Simulation summary

clean, dimerized Si0.5Ge0.5(100) with p(2x2) dimer buckling, surface Ge atom (bonded to 2 Si and Ge, and to Si of the adsorbate; 0.4 Å below the adsorbate-free surface's top heavy atom) beside reacted trisilylamine (split into SiH3 (on Ge) and H6NSi2 (on Si)), coverage 0.82 per nm² / r2SCAN+rVV10 (remark: one random arrangement of the alloy; other products may be lower) / length of the shortest germanium–silicon bond: 2.42 Å / maximum Ge–Si bond length: 2.47 Å / d_Ge-Ge: 2.46 Å / r(Ge_surf–Si_ads): 2.38 Å